DFT (PBEsol) predicts that BaCaIn2N2 (Imma) (in the BaSrIn2N2 lattice) has a calculated energy band gap of 0.0 eV.

RPA@r2SCAN predicts that TaNb2N (C2/m) has a formation energy per atom of -0.7 eV/atom.

DFT (r2SCAN) predicts that ScGe2SbSe5 (P3m1) has a density of states N(E) averaged over approximately EF ± 0.2 eV of 0.164 states/eV per atom.

SCAN predicts that ScNi2Si (P6_3/mmc) has a density of states N(E) averaged over approximately EF ± 0.2 eV of 0.474 states/eV per atom.

DFT (PBEsol) gives CaRh2O6 (P-31m) a lowest zone-center optical phonon frequency (negative if imaginary) of 151.1 cm⁻¹.

PET-OMat-S+D3(BJ) (machine-learned potential) gives PbCdBr2I2 (C2/m) a lowest zone-center optical phonon frequency (negative if imaginary) of 27.64 cm⁻¹.

DFT (PBEsol) gives SnHg6S3Te4 (Cm) (remark: doubtful: the gap is so narrow that the bands may be inverted) an electron band mass of 0.36 m_0.

r2SCAN+D3(BJ) predicts that Mg2GaSbN4 (Pmn2_1) (remark: doubtful: it includes the strain energy of another functional's geometry) has a formation energy per atom of -0.6 eV/atom.